DFT results

| formula | space group | system | theory | remark | migration energy Em [eV] |
|---|---|---|---|---|---|
| Ru | P6₃/mmc, hexagonal | vacancy-mediated jump of one Ir solute atom into an adjacent vacant Ru site, hop length 2.64 Å, hop vector (0.33, 0.67, 0.5) in units of the lattice vectors a, b, c | PBEsol | not checked against measurements | 2.75 |
| Rh | Fm3̄m, cubic | vacancy-mediated jump of one Re solute atom into an adjacent vacant Rh site, hop length 2.69 Å, hop vector (0, 0.5, 0.5) in units of the lattice vectors a, b, c | r²SCAN | not checked against measurements; not relaxed in its magnetic state | 2.71 |